Calculated properties

We ran r2SCAN shifted to the HSE06 gap on CuAlGeSe4 (space group I-4, tetragonal) and found that its refractive index at 589 nm (across c) is 3.38 and its refractive index at 589 nm (along c) is 3.17.

We ran r2SCAN shifted to the HSE06 gap on AgGeSbO5 (space group C2/c, monoclinic) and found that its refractive index at 589 nm (at 7° from c) is 1.93, its refractive index at 589 nm (along b) is 1.97 and its refractive index at 589 nm (nearly perpendicular to the bc plane) is 1.97.